Formula	Space group	Case	Method	Remark	Result
Ir3Cu4Al3	No. 2	Ag_Cu defect (next to 4 Al, 4 Cu and 3 Ir), 1 in 12	OFR2	-	DOS within ~0.4 eV of EF 0.440 states/eV per atom
LaZrTaN3	No. 11	C_N defect (4-fold site), 1 in 12	r2SCAN	-	DOS within ~0.4 eV of EF 0.328 states/eV per atom
Ir2Pt2Ni	No. 12	-	PBEsol	-	DOS within ~0.4 eV of EF 1.411 states/eV per atom; spin polarization near the Fermi level -4.28 %; largest single-site spin moment (m_max) 0.211 μ_B; energy relative to the composition-weighted average of Ir4Ni and Pt4Ni in their R-3m forms 71.34 meV atom⁻¹
Nb5W3	No. 123	-	rMS-RPBEl	-	DOS within ~0.4 eV of EF 0.916 states/eV per atom
Ca4Ir4Ru3Au	No. 10	-	PBEsol	-	DOS within ~0.4 eV of EF 1.032 states/eV per atom; G_VRH 51.18 GPa; isotropic Young's modulus in the Voigt–Reuss–Hill (VRH) scheme 138.8 GPa; maximum zone-centre vibrational frequency of the computational cell 251.9 cm⁻¹; isotropic Poisson ratio (VRH) 0.356; polycrystalline longitudinal elastic wave velocity vl 4.527 km/s
RuNi3Si4	No. 146	-	AM05	-	DOS within ~0.4 eV of EF 0.304 states/eV per atom
Fe8Al	No. 139	-	r2SCAN	-	DOS within ~0.4 eV of EF 0.696 states/eV per atom; spin polarization near the Fermi level -49.10 %; largest single-site spin moment (m_max) 2.720 μ_B
LaNiP	No. 194	Se_P defect, 1 in 12	PBEsol	-	DOS within ~0.4 eV of EF 0.591 states/eV per atom
NbMo3Fe8	No. 156	-	PBEsol	doubtful	DOS within ~0.4 eV of EF 1.243 states/eV per atom; spin polarization near the Fermi level 8.18 %; largest single-site spin moment (m_max) 0.983 μ_B
Sc3BiC	No. 166	-	HSEsol	-	DOS within ~0.4 eV of EF 0.537 states/eV per atom
La12Y3In	No. 123	In_i⁰ defect, 32-atom cell	HSE06	-	DOS within ~0.4 eV of EF 1.009 states/eV per atom
BaSrPdAl	No. 160	-	optB88-vdW	-	DOS within ~0.4 eV of EF 0.902 states/eV per atom
L12 CoPt3	-	Ti_Pt defect, 1 in 24	HSE06	-	DOS within ~0.4 eV of EF 0.483 states/eV per atom; spin polarization near the Fermi level -6.09 %; largest single-site spin moment (m_max) 2.511 μ_B
La2Cu3ZnAl4	No. 115	V_Al⁰ defect (site 3 of 3), 30-atom cell	HSE06	-	DOS within ~0.4 eV of EF 0.501 states/eV per atom
V3Mo2Pd	No. 123	Mo_V⁰ defect (next to 4 Mo, 4 Pd and 6 V), 24-atom cell	PBEsol	-	DOS within ~0.4 eV of EF 0.955 states/eV per atom
Y3Zn2Si4	No. 12	-	r2SCAN	-	DOS within ~0.4 eV of EF 0.280 states/eV per atom
orthorhombic PtSi	No. 62	Pb_Si defect, 25% Pb	optB86b-vdW	-	DOS within ~0.4 eV of EF 0.338 states/eV per atom
AgCu3Al6	No. 156	-	SOGGA	-	DOS within ~0.4 eV of EF 0.277 states/eV per atom
HfTiNi2Cu2In2	P-4m2	Sn substituting for In (site 1 of 2), 1 in 8	PBEsol	-	DOS within ~0.4 eV of EF 0.436 states/eV per atom
Y10In3Te3	No. 189	-	HSEsol	-	DOS within ~0.4 eV of EF 0.562 states/eV per atom
Ni4CuSe8	F-43m	-	PBEsol	-	DOS within ~0.4 eV of EF 0.601 states/eV per atom; G_VRH 18.68 GPa; isotropic Young's modulus in the Voigt–Reuss–Hill (VRH) scheme 51.10 GPa; elastic stiffness coefficient c11 86.04 GPa; elastic stiffness coefficient c12 53.79 GPa; elastic stiffness coefficient c44 20.61 GPa
Pd6Ag7Hg	No. 5	-	BEEF-vdW	-	DOS within ~0.4 eV of EF 0.402 states/eV per atom
MnPd3Pt2	C2	-	OFR2	not the ground state	DOS within ~0.4 eV of EF 1.065 states/eV per atom; spin polarization near the Fermi level 18.20 %; largest single-site spin moment (m_max) 4.028 μ_B
RhCo4	P-6m2	-	r2SCAN	-	DOS within ~0.4 eV of EF 0.839 states/eV per atom; spin polarization near the Fermi level -58.14 %; largest single-site spin moment (m_max) 2.050 μ_B
PtInF6	C2/m	Sn substituting for In, 1 in 4	vdW-DF	-	DOS within ~0.4 eV of EF 0.271 states/eV per atom
PbO2	No. 62	Mn_Pb defect, 1 in 8	LDA	-	DOS within ~0.4 eV of EF 0.133 states/eV per atom; spin polarization near the Fermi level 77.71 %; total spin magnetic moment of the cell 2.764 μ_B; largest single-site spin moment (m_max) 2.306 μ_B
BaAu3Si	No. 107	Ba_i⁰ defect, 25-atom cell	PBEsol	-	DOS within ~0.4 eV of EF 0.389 states/eV per atom
TiHf4NbC6	P3m1	-	optB88-vdW	-	DOS within ~0.4 eV of EF 0.210 states/eV per atom
YPd5Si	No. 123	Si_Pd⁰ defect (11-fold site), 28-atom cell	LAK	-	DOS within ~0.4 eV of EF 0.287 states/eV per atom
L12 TiRh3	-	Y_Ti defect, 25% Y	HSE06	-	DOS within ~0.4 eV of EF 0.604 states/eV per atom
ZrTi2Co6P6	No. 69	-	PBEsol	doubtful: it relaxed to a cell whose proportions differ from the given one's by over 8%	DOS within ~0.4 eV of EF 0.657 states/eV per atom; spin polarization near the Fermi level 5.74 %; largest single-site spin moment (m_max) 0.426 μ_B; energy relative to the composition-weighted average of ZrCo2P2 and TiCo2P2 in their I4/mmm forms 4.216 meV atom⁻¹
BaRh6Si4	No. 187	Sn_Si defect (9-fold site), 12.5% Sn	r2SCAN+D3(BJ)-ATM+SOC	-	DOS within ~0.4 eV of EF 0.343 states/eV per atom